DFT results

DFT (r2SCAN) predicts that AuN2Sc4Sn in P-6m2 has a volume-specific absorption cross-section σ_abs/V of a small sphere in H₂O (400–700 nm) of 23 μm²/μm³ and a volume-specific absorption cross-section σ_abs/V of a small sphere in H₂O (700–1350 nm) of 6.8 μm²/μm³. DFT (r2SCAN) gives Al2PtZn in Cmcm a volume-specific absorption cross-section σ_abs/V of a small sphere in H₂O (400–700 nm) of 13 μm²/μm³ and a volume-specific absorption cross-section σ_abs/V of a small sphere in H₂O (700–1350 nm) of 4.7 μm²/μm³. DFT (r2SCAN) gives Au2Mg2Sc in Pmmn a volume-specific absorption cross-section σ_abs/V of a small sphere in H₂O (400–700 nm) of 24 μm²/μm³ and a volume-specific absorption cross-section σ_abs/V of a small sphere in H₂O (700–1350 nm) of 5.1 μm²/μm³. DFT (r2SCAN) predicts that Pd4Pt5Sn4 in I4/m has a volume-specific absorption cross-section σ_abs/V of a small sphere in H₂O (400–700 nm) of 17 μm²/μm³ and a volume-specific absorption cross-section σ_abs/V of a small sphere in H₂O (700–1350 nm) of 4.8 μm²/μm³. DFT (r2SCAN) predicts that AsIrMg in P-62m has a volume-specific absorption cross-section σ_abs/V of a small sphere in H₂O (400–700 nm) of 17 μm²/μm³ and a volume-specific absorption cross-section σ_abs/V of a small sphere in H₂O (700–1350 nm) of 4.2 μm²/μm³. DFT (r2SCAN) predicts that BaGa9Ir2 in P6/mmm has a volume-specific absorption cross-section σ_abs/V of a small sphere in H₂O (400–700 nm) of 10 μm²/μm³ and a volume-specific absorption cross-section σ_abs/V of a small sphere in H₂O (700–1350 nm) of 2.4 μm²/μm³. DFT (r2SCAN) predicts that Al3Ca2MgPt2 in Cm has a volume-specific absorption cross-section σ_abs/V of a small sphere in H₂O (400–700 nm) of 24 μm²/μm³ and a volume-specific absorption cross-section σ_abs/V of a small sphere in H₂O (700–1350 nm) of 5.6 μm²/μm³. DFT (r2SCAN) predicts that CuPtRhZn in F-43m has a volume-specific absorption cross-section σ_abs/V of a small sphere in H₂O (400–700 nm) of 16 μm²/μm³ and a volume-specific absorption cross-section σ_abs/V of a small sphere in H₂O (700–1350 nm) of 5.6 μm²/μm³. DFT (r2SCAN) predicts that Mo2Nb4Ti3 in C2/m has a volume-specific absorption cross-section σ_abs/V of a small sphere in H₂O (400–700 nm) of 12 μm²/μm³ and a volume-specific absorption cross-section σ_abs/V of a small sphere in H₂O (700–1350 nm) of 3.7 μm²/μm³. r²SCAN+rVV10 gives AgPtTe4 in C2/m a volume-specific absorption cross-section σ_abs/V of a small sphere in H₂O (400–700 nm) of 18 μm²/μm³ and a volume-specific absorption cross-section σ_abs/V of a small sphere in H₂O (700–1350 nm) of 3.1 μm²/μm³. DFT (r2SCAN) predicts that SrNi2Si2N in I4/mmm has a volume-specific absorption cross-section σ_abs/V of a small sphere in H₂O (400–700 nm) of 27 μm²/μm³ and a volume-specific absorption cross-section σ_abs/V of a small sphere in H₂O (700–1350 nm) of 10 μm²/μm³. DFT (r2SCAN) predicts that La4Pd12Si in Im-3m has a volume-specific absorption cross-section σ_abs/V of a small sphere in H₂O (400–700 nm) of 11 μm²/μm³ and a volume-specific absorption cross-section σ_abs/V of a small sphere in H₂O (700–1350 nm) of 6.2 μm²/μm³. r²SCAN+rVV10 predicts that As2Bi2Sr in R-3m has a volume-specific absorption cross-section σ_abs/V of a small sphere in H₂O (400–700 nm) of 11 μm²/μm³ and a volume-specific absorption cross-section σ_abs/V of a small sphere in H₂O (700–1350 nm) of 7.3 μm²/μm³. DFT (r2SCAN) gives AlPdPt in Pnma a volume-specific absorption cross-section σ_abs/V of a small sphere in H₂O (400–700 nm) of 18 μm²/μm³ and a volume-specific absorption cross-section σ_abs/V of a small sphere in H₂O (700–1350 nm) of 4.9 μm²/μm³. DFT (r2SCAN) gives Sc2SeZn in Cmcm a volume-specific absorption cross-section σ_abs/V of a small sphere in H₂O (400–700 nm) of 28 μm²/μm³ and a volume-specific absorption cross-section σ_abs/V of a small sphere in H₂O (700–1350 nm) of 8.4 μm²/μm³. r²SCAN+rVV10 predicts that AlSr in P63/mmc has a volume-specific absorption cross-section σ_abs/V of a small sphere in H₂O (400–700 nm) of 31 μm²/μm³ and a volume-specific absorption cross-section σ_abs/V of a small sphere in H₂O (700–1350 nm) of 7.4 μm²/μm³. r²SCAN+rVV10 predicts that Au2SbSr2 in Immm has a volume-specific absorption cross-section σ_abs/V of a small sphere in H₂O (400–700 nm) of 18 μm²/μm³ and a volume-specific absorption cross-section σ_abs/V of a small sphere in H₂O (700–1350 nm) of 7.0 μm²/μm³. DFT (r2SCAN) predicts that Ti2Pd9Au in P4/mmm has a volume-specific absorption cross-section σ_abs/V of a small sphere in H₂O (400–700 nm) of 9.3 μm²/μm³ and a volume-specific absorption cross-section σ_abs/V of a small sphere in H₂O (700–1350 nm) of 2.7 μm²/μm³. DFT (r2SCAN) gives Hf3IrN in Cmcm a volume-specific absorption cross-section σ_abs/V of a small sphere in H₂O (400–700 nm) of 16 μm²/μm³ and a volume-specific absorption cross-section σ_abs/V of a small sphere in H₂O (700–1350 nm) of 4.6 μm²/μm³. DFT (r2SCAN) gives CdCoTb4 in F-43m a volume-specific absorption cross-section σ_abs/V of a small sphere in H₂O (400–700 nm) of 14 μm²/μm³ and a volume-specific absorption cross-section σ_abs/V of a small sphere in H₂O (700–1350 nm) of 5.1 μm²/μm³. DFT (r2SCAN) gives Mg7Rh in R-3m a volume-specific absorption cross-section σ_abs/V of a small sphere in H₂O (400–700 nm) of 14 μm²/μm³ and a volume-specific absorption cross-section σ_abs/V of a small sphere in H₂O (700–1350 nm) of 3.7 μm²/μm³. DFT (r2SCAN) predicts that AsCo2Hf4P in Pm has a volume-specific absorption cross-section σ_abs/V of a small sphere in H₂O (400–700 nm) of 14 μm²/μm³ and a volume-specific absorption cross-section σ_abs/V of a small sphere in H₂O (700–1350 nm) of 6.1 μm²/μm³. DFT (r2SCAN) predicts that AsRh4Si3 in Pm has a volume-specific absorption cross-section σ_abs/V of a small sphere in H₂O (400–700 nm) of 8.6 μm²/μm³ and a volume-specific absorption cross-section σ_abs/V of a small sphere in H₂O (700–1350 nm) of 4.3 μm²/μm³. DFT (r2SCAN) predicts that CaGe2 in P-3m1 has a volume-specific absorption cross-section σ_abs/V of a small sphere in H₂O (400–700 nm) of 7.5 μm²/μm³ and a volume-specific absorption cross-section σ_abs/V of a small sphere in H₂O (700–1350 nm) of 1.6 μm²/μm³.